Calculated properties

GLLB-SC predicts that hexagonal InGaO3 (space group P63/mmc) (at 9 GPa) has a calculated smallest direct gap of 4.229 eV. In the lab, InGaO3 (β-Ga2O3 type, C2/m) at ambient pressure shows a band gap of 3.3 eV (approximate).
PBE0@PBE gives InAlP2 (space group P3m1, trigonal) (lattice parameters set to GaAlP2 values) a calculated smallest direct gap of 3.431 eV. As measured, Al0.5In0.5P (alloy, F-43m) has a smallest direct gap of 2.61 eV (film, 6e+17 carriers per cm³, p-type cladding layer in laser structure, photoreflectance).
DFT (PBE) gives matlockite-type PbFBr (remark: doubtful: it relaxed to a cell whose proportions differ from the given one's by over 8%) a calculated smallest direct gap of 2.724 eV.
HSE06@PBE gives GaBNP (space group P3m1, trigonal) (under biaxial strain of +3% in the (0001) plane, other dimensions fixed) a calculated smallest direct gap of 1.111 eV.
DFT (PBEsol) predicts that zinc-blende CdS (space group F-43m) (+2% biaxial strain in the (111) plane) has a calculated smallest direct gap of 0.836 eV. In the lab, unstrained CdS (sphalerite, F-43m) shows a band gap of 2.4 eV.
DFT (PBEsol) predicts that AlBAs2 (space group P-4m2, tetragonal) has a calculated smallest direct gap of 0.580 eV.
DFT (PBE) gives zinc-blende GaP (space group F-43m) (at 8 GPa) a calculated smallest direct gap of 2.182 eV. Experiment gives GaP (F-43m) at ambient pressure a smallest direct gap of 2.77 eV (E0 transition).
DFT (PBE) gives SnSi3 (space group P-4m2, tetragonal) a calculated smallest direct gap of 0.504 eV.